| Crystal | Case | Functional | Remark | Result |
|---|---|---|---|---|
| an O vacancy with added H near the interface of amorphous SiO2 on amorphous InGaZnO4 (model 2) | 1.2 Å into the amorphous InGaZnO4 from interface 1 | HSE | one site in one model; not checked against measurements | energy released on binding a free H atom, with the defect in charge state +1 both before and after 3.33 eV |
| C on Si's site with added H near the interface of SiO2 on the polar faces of 4H-SiC | 5.8 Å into the 4H-SiC from interface 1, the Si face, (0001), of 4H-SiC against SiO2 | r²SCAN | one site in one model; not checked against measurements | binding energy relative to an isolated H atom with the Fermi level at the conduction band minimum of 4H-SiC (positive = bound) 2.25 eV |
| V_In + H near the interface of a-Al$_{2}$O$_{3}$ on a-In$_{3}$GaZn$_{2}$O$_{8}$ | 2.3 Å into the amorphous In3GaZn2O8 from interface 1 | HSE | one site in one model; not checked against measurements | energy released on binding a free H atom, with the defect in charge state 0 both before and after 4.74 eV |
| O-site N with added H close to the a-HfO$_{2}$/a-InGa$_{3}$Zn$_{2}$O$_{8}$ interface | 6.4 Å into the amorphous InGa3Zn2O8 from interface 1 | HISS | one site in one model; the passivant doesn't stay bonded at the defect; not checked against measurements | energy released on binding a free H atom, with the defect in charge state 0 both before and after 4.95 eV; hydrogen binding energy (positive when bound, relative to the free atom) for a midgap Fermi level in amorphous InGa$_{3}$Zn$_{2}$O$_{8}$ 4.85 eV; energy gain on capture of a free H atom (positive if bound), Fermi level at the a-InGa$_{3}$Zn$_{2}$O$_{8}$ conduction band minimum 3.46 eV |
| an O vacancy with added H near the interface of HfO2/SiO2 on Si0.75Ge0.25(001) strained to Si | 0.1 Å into the amorphous SiO2 from interface 1, the upper (001) face of Si0.75Ge0.25 against SiO2 | HISS | one site in one model; not checked against measurements | energy released on binding a free H atom, with the defect in charge state 0 both before and after 1.38 eV; energy released on binding a free H atom, with the defect in charge state -1 both before and after 3.66 eV; H binding energy E$_{b}$ (free-atom reference, E$_{F}$ at the Si$_{0.75}$Ge$_{0.25}$ VBM, positive = bound) 2.15 eV; H binding energy E$_{b}$ (free-atom reference, positive if bound, E$_{F}$ at Si$_{0.75}$Ge$_{0.25}$ midgap) 1.56 eV; H binding energy E$_{b}$ (free-atom reference, positive if bound, E$_{F}$ at the Si$_{0.75}$Ge$_{0.25}$ CBM) 1.67 eV |
| V_O + H near the interface of a-Al$_{2}$O$_{3}$ on a-SiO$_{2}$ | 1.2 Å into the amorphous Al2O3 from interface 1 | HSE | one site in one model; not checked against measurements | energy released on binding a free H atom, with the defect in charge state +1 both before and after 3.67 eV; energy released on binding a free H atom, with the defect in charge state 0 both before and after 2.05 eV; energy gain on capture of a free H atom (positive if bound), Fermi level at the a-Al$_{2}$O$_{3}$ conduction band minimum 3.93 eV |
| In-site Sn complexed with added H near the boundary between amorphous Al$_{2}$O$_{3}$ and the (001) face of bixbyite In$_{2}$O$_{3}$ | 0.9 Å into the bixbyite In2O3 from interface 1 | HSE | one site in one model; the passivant doesn't stay bonded at the defect; its depth differs with its charge; not checked against measurements | energy released on binding a free H atom, with the defect in charge state +1 both before and after -0.41 eV |
| Zn-site Si with added H close to the a-Al$_{2}$O$_{3}$/a-InGaZn$_{4}$O$_{7}$ interface | 2.6 Å into the amorphous InGaZn4O7 from interface 1 | HSE | one site in one model; includes a wider rearrangement of the stack; not checked against measurements | binding energy of H relative to a free H atom (positive if bound), Fermi level at the VBM of amorphous InGaZn$_{4}$O$_{7}$ 4.67 eV; hydrogen binding energy (positive when bound, relative to the free atom) for a midgap Fermi level in amorphous InGaZn$_{4}$O$_{7}$ 3.44 eV |
| a Si dangling bond (backed by three O) with added H near the interface of SiO2 on Si(111) | 4.8 Å into the amorphous SiO2 from interface 2 | HSE | one site in one model; a lower structure may be missing; this method missed its lab check | energy released on binding a free H atom, with the defect in charge state 0 both before and after 4.27 eV; binding energy relative to an isolated H atom with the Fermi level at the Si valence band maximum (positive = bound) 4.26 eV; energy gained on binding a free hydrogen atom when the Fermi level lies at silicon mid-gap 4.27 eV; binding energy referenced to a single H atom in vacuum (n-type limit with E$_{F}$ at the Si CBM, positive for exothermic binding) 4.27 eV |
| Ge dangling bond (backed by two Si and one Ge) with added H near the interface of SiO2 on relaxed Si0.25Ge0.75(001) | 0.9 Å into the Si0.25Ge0.75 from interface 1 | HISS | one site in one model; a lower structure may be missing; the same calculation in HSE06 missed its lab check | energy released on binding a free H atom, with the defect in charge state 0 both before and after 3.32 eV; H binding energy E$_{b}$ (free-atom reference, E$_{F}$ at the Si$_{0.25}$Ge$_{0.75}$ VBM, positive = bound) 3.32 eV; H binding energy E$_{b}$ (free-atom reference, positive if bound, E$_{F}$ at Si$_{0.25}$Ge$_{0.75}$ midgap) 3.26 eV; H binding energy E$_{b}$ (free-atom reference, positive if bound, E$_{F}$ at the Si$_{0.25}$Ge$_{0.75}$ CBM) 2.71 eV |
| a Si dangling bond (backed by two Si and one O) with added H near the interface of Al2O3 on Si(001) | 0.6 Å into the Si from interface 1, the upper (001) face of Si against Al2O3 | HSE | one site in one model; a lower structure may be missing; this method missed its lab check | energy released on binding a free H atom, with the defect in charge state 0 both before and after 3.43 eV; binding energy relative to an isolated H atom with the Fermi level at the Si valence band maximum (positive = bound) 2.85 eV; energy gained on binding a free hydrogen atom when the Fermi level lies at silicon mid-gap 3.41 eV; binding energy referenced to a single H atom in vacuum (n-type limit with E$_{F}$ at the Si CBM, positive for exothermic binding) 3.24 eV |
| dangling bond on oxygen bridging two aluminum atoms, with hydrogen introduced, near the interface of an amorphous Al$_{2}$O$_{3}$ film on a single layer of MoS$_{2}$ | 1.8 Å into the amorphous Al2O3 from interface 1 | r2SCAN+rVV10 | one site in one model; a lower structure may be missing; not checked against measurements | binding energy (positive if bound) relative to a free H atom (Fermi level at the VBM of monolayer MoS2) 5.03 eV; binding energy (positive if bound) relative to a free H atom (Fermi level at mid-gap of monolayer MoS2) 4.17 eV; binding energy (positive if bound) relative to a free H atom (Fermi level at the CBM of monolayer MoS2) 3.30 eV |
| Si dangling bond (backed by two O and one Ge) with added H near the interface of SiO2 on Ge(001) | 1.1 Å into the amorphous SiO2 from interface 2 | r²SCAN | one site in one model; a lower structure may be missing; the same calculation in HSE06 missed its lab check | binding energy relative to an isolated H atom with the Fermi level at the Ge valence band maximum (positive = bound) 2.77 eV; energy gained on binding a free hydrogen atom when the Fermi level lies at germanium mid-gap 2.90 eV; binding energy referenced to a single H atom in vacuum (n-type limit with E$_{F}$ at the Ge CBM, positive for exothermic binding) 3.04 eV |
| V_O + H near the interface of a-HfO$_{2}$ on a-InGaZn$_{4}$O$_{7}$ | 0.9 Å into the amorphous InGaZn4O7 from interface 2 | HISS | one site in one model; the passivant doesn't stay bonded at the defect; includes a wider rearrangement of the stack; not checked against measurements | energy released on binding a free H atom, with the defect in charge state +1 both before and after 3.92 eV; energy gain on capture of a free H atom (positive if bound), Fermi level at the a-InGaZn$_{4}$O$_{7}$ conduction band minimum 2.73 eV |
| Ge on Ga's site with added H near the interface of amorphous Al2O3 on amorphous InGaZnO4 | 2.2 Å into the amorphous InGaZnO4 from interface 1 | r²SCAN | one site in one model; not checked against measurements | binding energy of H relative to a free H atom (positive if bound), Fermi level at the VBM of amorphous InGaZnO$_{4}$ 4.71 eV; hydrogen binding energy (positive when bound, relative to the free atom) for a midgap Fermi level in amorphous InGaZnO$_{4}$ 3.96 eV; energy gain on capture of a free H atom (positive if bound), Fermi level at the a-InGaZnO$_{4}$ conduction band minimum 3.20 eV |
| V_O + H near the interface of a-HfO$_{2}$ on a-SiO$_{2}$ | 0.3 Å into the amorphous HfO2 from interface 1 | r²SCAN | one site in one model; a lower structure may be missing; not checked against measurements | hydrogen binding energy (positive when bound, relative to the free atom) for a midgap Fermi level in amorphous HfO$_{2}$ 3.19 eV |
| dangling bond on oxygen bridging two hafnium atoms, with hydrogen introduced, near the interface of an amorphous HfO$_{2}$ film on a single layer of WSe$_{2}$ | 1.2 Å into the amorphous HfO2 from interface 2 | HSE06+D3(BJ) | one site in one model; a lower structure may be missing; not checked against measurements | energy released on binding a free H atom, with the defect in charge state 0 both before and after 5.29 eV; binding energy (positive if bound) relative to a free H atom (Fermi level at the VBM of monolayer WSe2) 4.60 eV; binding energy (positive if bound) relative to a free H atom (Fermi level at mid-gap of monolayer WSe2) 3.72 eV; binding energy (positive if bound) relative to a free H atom (Fermi level at the CBM of monolayer WSe2) 2.85 eV |
| N dangling bond (backed by two Si) with added H near the interface of SiO2 on Si3N4 | 4.4 Å into the amorphous Si3N4 from interface 1 | HSE | one site in one model; a lower structure may be missing; not checked against measurements | energy released on binding a free H atom, with the defect in charge state 0 both before and after 4.88 eV; binding energy of H relative to a free H atom (positive if bound), Fermi level at the VBM of amorphous Si$_{3}$N$_{4}$ 4.73 eV; hydrogen binding energy (positive when bound, relative to the free atom) for a midgap Fermi level in amorphous Si$_{3}$N$_{4}$ 3.96 eV; energy gain on capture of a free H atom (positive if bound), Fermi level at the a-Si$_{3}$N$_{4}$ conduction band minimum 1.74 eV |
| Si dangling bond (backed by two N and one O) with added H near the interface of Si4O5N2 on Si(001) | 4.1 Å into the amorphous Si4O5N2 from interface 1 | r²SCAN | one site in one model; a lower structure may be missing; not checked against measurements | energy released on binding a free H atom, with the defect in charge state 0 both before and after 2.96 eV; binding energy relative to an isolated H atom with the Fermi level at the Si valence band maximum (positive = bound) 2.96 eV; energy gained on binding a free hydrogen atom when the Fermi level lies at silicon mid-gap 2.96 eV; binding energy referenced to a single H atom in vacuum (n-type limit with E$_{F}$ at the Si CBM, positive for exothermic binding) 2.96 eV |
| In-site Hf with added H close to the a-HfO$_{2}$/a-In$_{2}$O$_{3}$ interface | 3.0 Å into the amorphous In2O3 from interface 1 | r²SCAN | one site in one model; not checked against measurements | energy released on binding a free H atom, with the defect in charge state +2 both before and after 5.03 eV; hydrogen binding energy (positive when bound, relative to the free atom) for a midgap Fermi level in amorphous In$_{2}$O$_{3}$ 4.24 eV; energy gain on capture of a free H atom (positive if bound), Fermi level at the a-In$_{2}$O$_{3}$ conduction band minimum 3.68 eV |
| Al on In's site with added H near the interface of amorphous HfO2 on amorphous In3GaZn2O8 | 1.5 Å into the amorphous In3GaZn2O8 from interface 1 | HISS | one site in one model; the passivant doesn't stay bonded at the defect; its depth differs with its charge; not checked against measurements | energy released on binding a free H atom, with the defect in charge state +1 both before and after 5.01 eV; hydrogen binding energy (positive when bound, relative to the free atom) for a midgap Fermi level in amorphous In$_{3}$GaZn$_{2}$O$_{8}$ 4.43 eV; energy gain on capture of a free H atom (positive if bound), Fermi level at the a-In$_{3}$GaZn$_{2}$O$_{8}$ conduction band minimum 2.84 eV |
| V_O + H near the interface of a-Al$_{2}$O$_{3}$ on a-InGa$_{3}$Zn$_{2}$O$_{8}$ | 0.3 Å into the amorphous InGa3Zn2O8 from interface 1 | HISS | one site in one model; includes a wider rearrangement of the stack; a lower structure may be missing; the passivant doesn't stay bonded at the defect; its depth differs with its charge; not checked against measurements | energy released on binding a free H atom, with the defect in charge state +2 both before and after -0.01 eV; binding energy of H relative to a free H atom (positive if bound), Fermi level at the VBM of amorphous InGa$_{3}$Zn$_{2}$O$_{8}$ 5.95 eV; hydrogen binding energy (positive when bound, relative to the free atom) for a midgap Fermi level in amorphous InGa$_{3}$Zn$_{2}$O$_{8}$ 4.04 eV |
| a Ga dangling bond (backed by two As and one O) with added H near the interface of Al2O3 on Ga-terminated GaAs(001) | 0.5 Å into the GaAs from interface 2, the lower cation-terminated (001) face of GaAs against Al2O3 | r²SCAN | one site in one model; a lower structure may be missing; not checked against measurements | energy released on binding a free H atom, with the defect in charge state 0 both before and after 3.27 eV; H binding energy E$_{b}$ (free-atom reference, E$_{F}$ at the GaAs VBM, positive = bound) 2.73 eV; H binding energy E$_{b}$ (free-atom reference, positive if bound, E$_{F}$ at GaAs midgap) 3.16 eV; H binding energy E$_{b}$ (free-atom reference, positive if bound, E$_{F}$ at the GaAs CBM) 3.23 eV |
| Ga dangling bond (backed by three N) with added H near the interface of SiO2 on the polar faces of Al0.25Ga0.75N | 0.5 Å into the Al0.25Ga0.75N from interface 1, the metal face, (0001), of Al0.25Ga0.75N against SiO2 | r²SCAN | one site in one model; a lower structure may be missing; a nearby site is lower; a lower state of another sort isn't counted; not checked against measurements | energy released on binding a free H atom, with the defect in charge state +1 both before and after 1.17 eV |
| Cl on S's site with added H near the interface of amorphous HfO2 on monolayer MoS2 | 1.3 Å into the monolayer MoS2 from interface 1 | HISS | one site in one model; includes a wider rearrangement of the stack; a broken-symmetry spin state; its depth differs with its charge; not checked against measurements | energy released on binding a free H atom, with the defect in charge state -2 both before and after 1.75 eV |
| an O vacancy with added H near the interface of amorphous HfO2 on amorphous InGaZnO4 | 1.0 Å into the amorphous InGaZnO4 from interface 1 | r²SCAN | one site in one model; the passivant doesn't stay bonded at the defect; includes a wider rearrangement of the stack; its depth differs with its charge; not checked against measurements | energy released on binding a free H atom, with the defect in charge state +1 both before and after 3.71 eV |
| O dangling bond (backed by one Si) with added H near the interface of SiO2 on Si0.75Ge0.25(001) strained to Si | 5.4 Å into the amorphous SiO2 from interface 1 | HISS | one site in one model; a lower structure may be missing; the same calculation in HSE06 missed its lab check | H binding energy E$_{b}$ (free-atom reference, E$_{F}$ at the Si$_{0.75}$Ge$_{0.25}$ VBM, positive = bound) 5.31 eV; H binding energy E$_{b}$ (free-atom reference, positive if bound, E$_{F}$ at Si$_{0.75}$Ge$_{0.25}$ midgap) 4.73 eV; H binding energy E$_{b}$ (free-atom reference, positive if bound, E$_{F}$ at the Si$_{0.75}$Ge$_{0.25}$ CBM) 4.14 eV |
| Ge dangling bond (backed by three Ge) with added H near the interface of nitrided GeO2 on Ge(001) | 0.9 Å into the Ge from interface 2 | HISS | one site in one model; a lower structure may be missing; not checked against measurements | energy released on binding a free H atom, with the defect in charge state 0 both before and after 3.00 eV; binding energy relative to an isolated H atom with the Fermi level at the Ge valence band maximum (positive = bound) 3.00 eV; energy gained on binding a free hydrogen atom when the Fermi level lies at germanium mid-gap 2.84 eV; binding energy referenced to a single H atom in vacuum (n-type limit with E$_{F}$ at the Ge CBM, positive for exothermic binding) 2.38 eV |
| As dangling bond (backed by one Al, one Ga and one In) with added H near the interface of Al2O3 on As-terminated In0.5Ga0.5As(001) | 1.1 Å into the In0.5Ga0.5As from interface 1, the upper As-terminated (001) face of In0.5Ga0.5As against Al2O3 | HISS | one site in one model; a lower structure may be missing; not checked against measurements | energy released on binding a free H atom, with the defect in charge state 0 both before and after 2.87 eV; H binding energy E$_{b}$ (free-atom reference, E$_{F}$ at the In$_{0.5}$Ga$_{0.5}$As VBM, positive = bound) 2.20 eV; H binding energy E$_{b}$ (free-atom reference, positive if bound, E$_{F}$ at In$_{0.5}$Ga$_{0.5}$As midgap) 2.61 eV; H binding energy E$_{b}$ (free-atom reference, positive if bound, E$_{F}$ at the In$_{0.5}$Ga$_{0.5}$As CBM) 2.80 eV |
| O vacancy with added H near the interface of Al2O3 on GaN(0001) | 0.8 Å into the amorphous Al2O3 from interface 1, the Ga face, (0001), of GaN against Al2O3 | r²SCAN | one site in one model; not checked against measurements | energy released on binding a free H atom, with the defect in charge state +1 both before and after 3.63 eV; H binding energy E$_{b}$ (free-atom reference, positive if bound, E$_{F}$ at the GaN CBM) 2.56 eV |